Task: estimate the harmonic transition-state theory on rev-vdW-DF2 result for the reaction Ru(Me-amd)2(CO)2* → Ru(CH3NC(CH3)NCH2)(Me-amd)(CO)2* + H* on Ru(0001) precovered with 5.0 CH3 per nm² (1.59 nm² cell, Me-amd: N,N'-dimethylacetamidinate) (remark: this method missed its lab check on clean surfaces' barriers; any barrier to entering the layer is left out; may be too fast, as any rise to the separated fragments isn't counted).
Answer: common logarithm of the reaction probability per surface collision from the gas phase at 300 °C, layer blocking not included 0.0

Q: What does harmonic transition-state theory on RPBE//rev-vdW-DF2 give for the reaction CH3OH* → CH2OH* + H* on Mo(110) precovered with 7.1 CO per nm² (1.12 nm² cell) (remark: any barrier to entering the layer is left out)?
A: The common logarithm of the reaction probability per surface collision from the gas phase at 300 °C, layer blocking not included is -10.1.

Task: estimate the harmonic transition-state theory on RPBE//rev-vdW-DF2 result for the fragmentation of surface-bound Al(C2H5)3 into Al(C2H5)2 and C2H5 adsorbates on Al-terminated Al3Ti(110) after preadsorption of 7.1 × 10¹⁴ Br atoms/cm² (1.4 nm² cell) (remark: the layer has a lower arrangement that the search missed; the surface itself rearranges; the search may have missed a lower arrangement of the layer; may include a further rebuilding of the surface; only an estimate, as no saddle converged; may be too fast, as any rise to the separated fragments isn't counted).
Answer: common logarithm of the reaction probability per surface collision from the gas phase at 300 °C, layer blocking not included -30.2

Q: What does harmonic transition-state theory on rev-vdW-DF2 give for the bond-scission step SiI3OCH(CH2N(CH3)2)(CH3)* -> SiI2OCH(CH2N(CH3)2)(CH3)* + I* on Ni/Si-terminated NiSi(010) in the b < a < c axis setting (remark: this method missed its lab check on barriers; it probably has a faster way to split)?
A: The reactive sticking coefficient at 300 °C (log10) is 0.0.

Task: estimate the harmonic transition-state theory on rev-vdW-DF2 result for H loss from adsorbed N2H4 to give NH2NH* and H* on Ir(111) after preadsorption of 1.9 C5H5 per nm² (1.61 nm² cell) (remark: this method missed its lab check on clean surfaces' barriers; the layer has a lower arrangement that the search missed; any barrier to entering the layer is left out).
Answer: common logarithm of the reaction probability per surface collision from the gas phase at 300 °C, layer blocking not included 0.0

Task: estimate the harmonic transition-state theory on rev-vdW-DF2 result for the reaction Rh(C2H4)2(Cp)* → Rh(C2H4)2* + (Cp)* on Rh(111) precovered with 10.2 O per nm² (1.57 nm² cell) (remark: this method missed its lab check on clean surfaces' barriers; the barrier may be too high, as the path starts above the reactants' lowest state; DFT didn't follow the whole path; may be too fast, as any rise to the separated fragments isn't counted).
Answer: common logarithm of the reaction probability per surface collision from the gas phase at 300 °C, layer blocking not included -8.0

Task: estimate the harmonic transition-state theory on RPBE//rev-vdW-DF2 result for the decomposition of HBr* to Br* and H* on the (110) surface of Al3Ta, Al-terminated and precovered with 7.2 Br per nm² (1.4 nm² cell) (remark: the layer has a lower arrangement that the search missed; the surface itself rearranges; may include a further rebuilding of the surface; any barrier to entering the layer is left out; the saddle is mainly another motion than the bond's breaking).
Answer: common logarithm of the reaction probability per surface collision from the gas phase at 300 °C, layer blocking not included -11.0

Task: estimate the harmonic transition-state theory on optB88-vdW//rev-vdW-DF2 result for the reaction Al(C2H5)3* → Al(C2H5)2* + C2H5* on Al/Sc-terminated Al3Sc(111) precovered with 5.2 I per nm² (1.16 nm² cell) (remark: the same calculation in rev-vdW-DF2 missed its lab check on clean surfaces' barriers; the saddle has no imaginary mode on a rigid slab; any barrier to entering the layer is left out; may be too fast, as any rise to the separated fragments isn't counted).
Answer: common logarithm of the reaction probability per surface collision from the gas phase at 300 °C, layer blocking not included -2.6